Compound  Symmetry  System  experiment  Theory  Remark  Result
2H-cadmium iodide  -  2D sheet, 1-layer slab  -  LAK  -  E$_{vac}$ − E$_{VBM}$ 6.59 eV
rhombohedral Sb$_{2}$Se$_{2}$Te  R3m  -  -  HSE06@PBE  doubtful: the step to a band edge, which was taken from another method's bands, may not hold here  calculated E$_{g}$^dir 0.211 eV
D019 MoCo$_{3}$  -  -  -  r2SCAN  -  magnetic moment 0.47 μ_B/atom
rhombohedral ZrSiC$_{2}$ (11-20) surface  R3m  9.9 Å thin film  -  PBEsol  -  E$_{vac}$ − E$_{VBM}$ 3.66 eV
rhombohedral ordered Ta$_{0.5}$Nb$_{0.5}$C  R-3m  N at the C position (NC), on 1 of 14 sublattice sites  -  WC  -  density of states within about 0.4 eV of the Fermi energy 0.332 states/eV per atom
orthorhombic tridymite (silica)  C222$_{1}$  (110) slab, 4.4 Å thin film  SiO2 (amorphous): electron affinity = 0.9 eV (300 K, approximate)  PBEsol  -  electron affinity 2.89 eV
trigonal TaNBr  P3m1  -  -  PBE+D3(BJ)  -  density ρ 8.879 g/cc; average nearest-neighbor distance ⟨d$_{NN}$⟩ 2.271 angstrom; lattice constant a 3.252 angstrom; length of lattice vector c 22.45 angstrom; Ta–neighbour distance averaged over the 3 closest atoms 2.203 angstrom
Cs2AgAlCl6  Fm-3m  Sn substituting for Al, 1 in 4  -  r2SCAN  -  lattice constant a 10.35 angstrom; average of the 6 shortest interatomic distances from the doping site 2.610 angstrom; relative change in volume per atom 3.412 %
tetragonal ordered Al$_{0.2}$Sc$_{0.8}$N (100) surface  I4/m  13.9 Å thin film  -  PBEsol  -  specific surface energy 1.82 J m⁻²
NaAu2CdGe2  Imm2  -  -  PBEsol  without LO-TO splitting  maximum zone-center phonon frequency (no LO-TO splitting) 221 cm^-1
beta-Y2Si2O7  C2/m  Ga substituting for Si, 1 in 6  -  MACE-MPA-0 (machine-learned potential)  -  substitutional energy 4.37 eV
Re3Te2Se2Br  P-1  sheet, 2 layers  -  PBE+D3(BJ)  -  electron affinity 5.03 eV